Simulation summary

formula	symmetry	case	functional	remark	result
clean RuAl(110) slab	-	C atom (in CH3; bonded to 3 H, and to 2 Ru of the surface) of reacted SiHMe3 (split into C2H6Si (on Ru), H (on Ru) and CH3 (on Ru)), θ = 1.00 nm⁻²	r2SCAN on r2SCAN+rVV10 geometries	other products may be lower	Bader charge of C (ground state) -0.30 e; Bader charge of C (with the core hole, counting its charge) -1.10 e; adsorbate's gain of Bader electrons with the core hole (which overstates the charge transfer) 0.72
CH3CH2C(C)O* → CH3CHC(C)O* + H* on Mo(321)	-	-	harmonic transition-state theory on optB88-vdW//rev-vdW-DF2	the same calculation in rev-vdW-DF2 missed its lab check on barriers	log10 of the forward rate constant in s⁻¹ (200 °C) 8.0; log10 of the forward rate constant in s⁻¹ (300 °C) 8.8; log10 of the forward rate constant in s⁻¹ (400 °C) 9.5; log10 of the backward rate constant in s⁻¹ (300 °C, per site at unit coverages) 6.5
a-In–Ga–Zn–O with cation ratio In:Ga:Zn = 3:2:1	-	O atom (bonded to 3 In; 3.08 Å from the defect) at an O vacancy holding one H (charge +1; as H on metal; the missing O was bonded to 2 In, 1 Ga and 1 Zn; nearest metals Ga at 1.9 Å, Zn at 2.5 Å, In at 2.7 Å, In at 3.1 Å and In at 3.6 Å)	HSE06 on r2SCAN geometries	such values missed their lab check; a learned potential made the glass	quadrupole coupling C_Q of ¹⁷O 5.43 MHz
fluorinated ZnO(10-10) in the wurtzite structure, 11.9×10¹⁴ F/cm²	-	reaction Zn* + F* + iPrOH(g) → Zn(OiPr)* + HF(g) at a top Zn atom (originally bonded to 4 F and 1 O), surface area of 1.34 nm² per cell	rev-vdW-DF2//r2SCAN+rVV10	not checked against measurements; the surface is metastable, as it has a lower form	reaction energy of the ligand's uptake -0.29 eV
silicon-I	-	As interstitial, M_tot = 0 μ_B at q = +1, M_tot = 1 μ_B at q = 0	HISS	such values missed their lab check	relaxation energy (charge +1, from the geometry of charge 0) 0.29 eV; relaxation energy (charge 0, from the geometry of charge +1) 0.44 eV
β-Ga2O3	C2/m	Ce on Ga's site, on the 4i site with 6 O neighbours at a mean 2.00 Å, in the growth that favours it most, with chemical potentials relative to the elements of -4.46 eV for Ce and -0.17 eV for Ga	r2SCAN with HSE06 band edges	not checked against measurements	formation energy with Fermi level at valence band top (charge +1) -1.36 eV; formation energy with Fermi level in mid gap 0.74 eV
the gas-phase dissociative ionization e⁻ + RuO2I2 → RuOI2⁺ + O + 2 e⁻	-	-	PBE0-D3(BJ)//ωB97X-D3(BJ)	not checked against measurements	thermochemical threshold energy at 0 K 12.75 eV
Cu2O	Pn-3m	B on O's site, with the pure elements as reservoirs	r2SCAN with HSE06 band edges	not checked against measurements	formation energy with Fermi level in mid gap 3.22 eV; most stable charge with Fermi level in mid gap 0.00 e